Calculated properties

formula; symmetry; system; experiment; method; remark; result
MgCu2Ga; P4/mmm; -; -; DFT (PBEsol); -; lowest optical phonon frequency at Γ (imaginary shown as negative) 87.99 cm⁻¹
CaY2Ru; P4/mmm; -; -; PET-OMat-S (machine-learned potential); -; lowest optical phonon frequency at Γ (imaginary shown as negative) 72.09 cm⁻¹
Al5P4Sb; R3m; ε_biax = +0.5% in the (0001) plane; -; DFT (PBEsol); -; "lowest optical phonon frequency at Γ (imaginary shown as negative) 47.65 cm⁻¹; lattice thermal conductivity at 300 K, averaged over x, y and z 25.42 W/(m·K); κ_ph(300 K) perpendicular to the c axis 33.76 W/(m·K); mean κ_lat of the monoisotopic crystal at T = 300 K 25.56 W/(m·K)"
WIr3; Pm-3m; -; -; DFT (PBEsol); -; lowest optical phonon frequency at Γ (imaginary shown as negative) 111.6 cm⁻¹
CdHgZnSe3; Cm; -; -; DFT (PBEsol); -; lowest optical phonon frequency at Γ (imaginary shown as negative) 29.80 cm⁻¹
Zr2GaN; R3m; -; -; DFT (PBEsol); -; "lowest optical phonon frequency at Γ (imaginary shown as negative) 110.0 cm⁻¹; basal-plane ρ_e-ph at 300 K 24.83 μΩ cm; c-axis resistivity due to electron-phonon scattering at 300 K 48.91 μΩ cm; electron-phonon coupling constant λ 0.392; mean free path l_e of conduction electrons at 300 K 6.191 nm"
MgLaPt2Zn2; P-3m1; -; -; SevenNet-0 (machine-learned potential); -; lowest optical phonon frequency at Γ (imaginary shown as negative) 48.86 cm⁻¹
YZr2Ni; P4mm; -; -; DFT (PBEsol); -; "lowest optical phonon frequency at Γ (imaginary shown as negative) 82.91 cm⁻¹; basal-plane ρ_e-ph at 300 K 46.16 μΩ cm; c-axis resistivity due to electron-phonon scattering at 300 K 67.54 μΩ cm; electron-phonon coupling constant λ 0.623; mean free path l_e of conduction electrons at 300 K 2.813 nm"
CsInRuH6; P312; -; -; DFT-LDA; -; "lowest optical phonon frequency at Γ (imaginary shown as negative) 37.65 cm⁻¹; ε_∞ (isotropic average) 4.926; directionally averaged long-wavelength refractive index 2.220; n_e − n_o -0.398"
MoAu3; Pmmn; -; -; PET-OMat-S (machine-learned potential); -; lowest optical phonon frequency at Γ (imaginary shown as negative) 47.24 cm⁻¹
Na2SnGeBr6; R3; -; -; PET-MAD-S 1.6 (machine-learned potential); doubtful: the cell's symmetry or starting geometry may have kept it from a lower structure; lowest optical phonon frequency at Γ (imaginary shown as negative) -56.35 cm⁻¹
In5N2P2As; Imm2; -; -; DFT (PBEsol); -; lowest optical phonon frequency at Γ (imaginary shown as negative) 41.51 cm⁻¹
cubic BaFeO3; -; ε_biax = -1.2% in the (111) plane; -; HSE06 hybrid DFT; -; lowest optical phonon frequency at Γ (imaginary shown as negative) 156.5 cm⁻¹
SiC; I212121; -0.5% biaxial strain in the (001) plane; -; DFT (PBEsol); -; lowest optical phonon frequency at Γ (imaginary shown as negative) 223.8 cm⁻¹
K2NaP; F-43m; -; -; DFT (PBEsol); -; "lowest optical phonon frequency at Γ (imaginary shown as negative) 101.3 cm⁻¹; n_e − n_o 0.000"
Ir2CoNi; C2/m; -0.75% uniaxial strain along [100]; -; r2SCAN meta-GGA; -; lowest optical phonon frequency at Γ (imaginary shown as negative) 118.7 cm⁻¹
vacancy-ordered double perovskite Cs2SnCl6; -; -; -; r2SCAN meta-GGA; -; "lowest optical phonon frequency at Γ (imaginary shown as negative) 50.58 cm⁻¹; lattice thermal conductivity at 300 K, averaged over x, y and z 0.542 W/(m·K); mean κ_lat of the monoisotopic crystal at T = 300 K 0.544 W/(m·K)"
orthorhombic BaTiO3; -; under +1.5% shear between [001] and [010]; "unstrained BaTiO3 (P4mm): electronic permittivity = 5.8 (square of refractive index); unstrained BaTiO3 (orthorhombic, Amm2): refractive index = 2.395 (at 589 nm, least principal value)"; DFT (PBEsol); -; "lowest optical phonon frequency at Γ (imaginary shown as negative) -70.58 cm⁻¹; ε_∞ (isotropic average) 6.060; directionally averaged long-wavelength refractive index 2.462"
TaRhCoZn; I-4m2; 10 GPa; -; HSE06 hybrid DFT; -; lowest optical phonon frequency at Γ (imaginary shown as negative) 158.8 cm⁻¹
CoGe; P6/mmm; -; -; DFT (PBEsol); -; lowest optical phonon frequency at Γ (imaginary shown as negative) -132.2 cm⁻¹
SrScPt2Zn; I-4m2; -; -; HSE06 hybrid DFT; -; lowest optical phonon frequency at Γ (imaginary shown as negative) 86.01 cm⁻¹
V5Al; Cmmm; -; -; DFT (PBEsol); -; lowest optical phonon frequency at Γ (imaginary shown as negative) 146.2 cm⁻¹
TiPtAl; P63/mmc; under uniaxial strain of +2.4% in the [11-20] direction, other dimensions fixed; -; PET-MAD-S 1.6 (machine-learned potential); -; lowest optical phonon frequency at Γ (imaginary shown as negative) 68.33 cm⁻¹
AgTlGeF6; P312; -; -; r2SCAN meta-GGA; -; "lowest optical phonon frequency at Γ (imaginary shown as negative) -25.33 cm⁻¹; ε_∞ (isotropic average) 2.354; directionally averaged long-wavelength refractive index 1.534; n_e − n_o -0.025"